- bare Ir(111) surface, ordered monolayer of the carboxylic acid C13H26O2 (R-COOH → RCOO* + ½ H2, R = dodecyl), 5.24 × 10¹⁴ molecules/cm², 1 per cell: r2SCAN+rVV10 on rev-vdW-DF2 geometries (remark: not checked against measurements) work function of the uncoated surface 5.64 eV
- bare Cu(110) surface, ordered monolayer of the phosphonic acid C4H11O3P (R-PO(OH)2 → RPO3H* + ½ H2, R = butyl), 3.19 × 10¹⁴ molecules/cm², 2 per cell: r2SCAN+rVV10 on rev-vdW-DF2 geometries (remark: not checked against measurements) work function of the uncoated surface 4.56 eV
- bare Ta(110) surface, ordered monolayer of the alcohol C10H5F17O (R-OH → RO* + ½ H2, R = 1H,1H,2H,2H-perfluorodecyl), 3.72 × 10¹⁴ molecules/cm², 2 per cell: optB88-vdW on rev-vdW-DF2 geometries (remark: not checked against measurements; noisy by about 0.05 eV) work function of the uncoated surface 4.99 eV
- bare Pt(111) surface, ordered monolayer of the phosphonic acid C11H26NO3P (R-PO(OH)2 → RPO3H* + ½ H2, R = 11-aminoundecyl), 3.75 × 10¹⁴ molecules/cm², 1 per cell: optB88-vdW on rev-vdW-DF2 geometries (remark: not checked against measurements; noisy by about 0.05 eV) work function of the uncoated surface 6.00 eV